First-principles data

The reaction O-Zr(NEtMe)3* + N2H4 → O-Zr(NEtMe)2(NHNH2)* + HNEtMe (co-reactant's ligand exchange; following O-H* + Zr(NEtMe)4 → O-Zr(NEtMe)3* + HNEtMe; the grafted Zr is bonded to one O and one OH of the surface) on α-cristobalite SiO₂(101) with a single-silanol density of 4.9 nm⁻² (1.63 nm² cell) was studied in r2SCAN+rVV10 (remark: this method missed its lab check on barriers; a barrierless path may exist; a higher saddle may lie on the way; a lower path may exist), where its intrinsic activation energy (adsorbed state to transition state) equals 0.70 eV and its energy of the transition state with respect to the infinitely separated reactants equals -0.24 eV.
The reaction Si(SiH3)4(g) → Si(SiH3)3* + SiH3* (dissociative adsorption; Si(SiH3)3 goes to the Ge adatom and SiH3 to the Ge rest atom) at an adatom and the nearest rest atom (bare Ge and bare Ge) on clean Ge(111)-2×2 with adatoms (1.66 nm² cell) was studied in r2SCAN+rVV10 (remark: this method missed its lab check on barriers), where its ΔE‡ (from the adsorbed state) equals 0.51 eV, its TS energy vs. separated reactants equals -0.06 eV, its energy barrier of the reverse step equals 1.54 eV and its energetic span δE, max(E_j − E_i) with state j after state i equals 0.51 eV.
The reaction O-H* + SiH2(NEt2)2 → O-SiH2(NEt2)* + HNEt2 (first ligand exchange) on OH-terminated anatase TiO₂(001) with 4.7 terminal OH groups per nm² (1.28 nm² cell) was studied in HSE06-D3(BJ)//r2SCAN+rVV10 (remark: r2SCAN+rVV10 missed its lab check on barriers; a barrierless path may exist; a higher saddle may lie on the way; the saddle covers only a later part of the step), where its barrier height with respect to the start of the path equals 0.12 eV, its TS energy vs. separated reactants equals -1.02 eV and its maximum uphill energy along the full pathway through desorption, from any state to any later one equals 0.46 eV.
The reaction As (adatom) + P (top layer) → As (top layer) + P (adatom) (an adatom's exchange into the top layer) on unpassivated clean InP(110) surface (1.47 nm² cell) was studied in RPBE//r2SCAN+rVV10 (remark: not checked against measurements), where its activation energy E_a equals 0.68 eV and its energy barrier of the reverse step equals 0.52 eV.
Within r2SCAN+rVV10, the etch step *Hf + *OH + HCl(g) → *Hf-Cl + H2O(g) (HCl turning OH into H2O) on amorphous HfO2 with 6.7 OH per nm² (1.19 nm² cell) (remark: not checked against measurements; a barrierless path may exist; a higher saddle may lie on the way; a lower path may exist; one patch of a glass that a learned potential made; the saddle covers only a later part of the step) is found to have a reaction barrier with respect to the path's starting point of 0.02 eV and an E_TS relative to the separated reactants of -0.56 eV.
The etch step CHF3(g) → CHF2 (on 2 Ru) + F (on 1 Ru) (CHF3 breaking its C-F bond) on pristine Ru(0001) surface (1.01 nm² cell) was studied in RPBE//r2SCAN+rVV10 (remark: not checked against measurements; a lower path may exist; its electronic state is in doubt), where its barrier height measured from the adsorbed state equals 1.80 eV, its E_TS relative to the separated reactants equals 2.04 eV, its E_b,rev equals 1.73 eV and its highest overall barrier between any state and a later state on the energy profile equals 2.04 eV.
Within r2SCAN+rVV10, the ligand transfer F* + BI3 → I* + BFI2, which hands I to a top Al atom (originally bonded to 3 O and 3 F) on fluorinated α-Al2O3(0001), with 15.3 F per nm² (1.37 nm² cell) (remark: this method missed its lab check on barriers; a surface atom is also pulled from its site) is found to have a barrier height measured from the adsorbed state of 2.91 eV, an E_TS relative to the separated reactants of 2.51 eV, a reverse activation energy from the adsorbed products of 0.81 eV and an effective activation energy E_a,eff (largest uphill climb from any state to a later one, desorption included) of 2.91 eV.
The etch step (*Si)SiH3 → *SiH + SiH2(g) (SiH2 leaving; once the site has reacted with 2 H2) on Si0.5Ge0.5(100)-(2×1), with one H on each dimer atom (at the Si that starts bonded to H at 1.48, H at 1.48, H at 1.49 and Si at 2.35 Å, whose 1.48 Å bond breaks, whose 2.35 Å bond breaks, 1.22 nm² cell) was studied in HSE06-D3(BJ)//r2SCAN+rVV10 with a ωB97M-V cluster correction (remark: r2SCAN+rVV10 missed its lab check on barriers; one random arrangement of the alloy; the products lie above the transition state; the saddle covers only part of the step), where its reaction barrier equals 1.79 eV and its largest forward energy span between any two states of the reaction profile, including desorption equals 2.54 eV.
Within RPBE//r2SCAN+rVV10, the reaction SiH3* → SiH2* + H* (further dissociation; following SiH3(NiPr2) → SiH3* + NiPr2*; the grafted Si is bonded to one O of the surface) on adsorbate-free (101̄0) surface of wurtzite-type ZnO (1.34 nm² cell) (remark: not checked against measurements) is found to have an activation energy E_a of 0.56 eV and an energy barrier of the reverse step of 0.66 eV.
Within RPBE//r2SCAN+rVV10, the etch step (*Si)2(*SiH)Si• + BCl3(g) → (*Si)2(*SiH)SiCl + BCl2(g) (the dangling bond taking Cl from BCl3) on hydrogen-passivated Si(100)-2×1 surface with one hydrogen atom on each dimer atom (1.18 nm² cell) (remark: r2SCAN+rVV10 missed its lab check on barriers; semilocal DFT tends to lower or remove radicals' barriers) is found to have a barrier height ΔE‡ above the adsorbed pre-reaction complex of 0.96 eV, an E_TS (relative to separated reactants) of 1.24 eV, a reverse activation energy relative to the adsorbed products of 0.18 eV and a largest forward energy span between any two states of the reaction profile, including desorption of 1.24 eV.
The reaction PH3(g) → PH2* + H* (dissociative adsorption; PH2 goes to the Ga atom and H to the N atom) at two top atoms that face each other across a trough (bare Ga and bare N) on unpassivated clean GaN(101̄0) surface (1.32 nm² cell) was studied in ωB97M-V//r2SCAN+rVV10 (remark: r2SCAN+rVV10 missed its lab check on barriers), where its ΔE‡ (from the adsorbed state) equals 0.38 eV, its TS energy vs. separated reactants equals -0.61 eV and its energy barrier of the reverse step equals 1.28 eV.
Within rev-vdW-DF2 on r2SCAN+rVV10 geometries, the reaction Si-N + HCl → Si-Cl + H-N of one molecule with one Si-N bond in glassy Si₄O₅N₂ (at one 1.62 Å bond picked for a low transition state, with the attacked Si bonded to 4 N, and the leaving N to 2 Si at an angle of 142° to the bond) (remark: barely checked against measurements; a learned potential made the glass; probably about 0.2 eV too low, to judge by coupled cluster on molecules; next to no barrier is left with zero-point energy; the attacked bond doesn't fully break) is found to have a ΔE‡ relative to the molecule's lowest minimum beside the bond of 0.07 eV.